Q: What does r2SCAN give for V3Mn4C5 (P-3m1)?
A: The max. atomic moment is 2.41 Bohr magnetons, the volume magnetization μ_0M is 0.00 T, the spin polarization ratio at the Fermi energy (absolute value) is 0.00 % and the energetic preference for ferromagnetism over the lowest-lying alternative ordering is -19 meV per magnetic atom.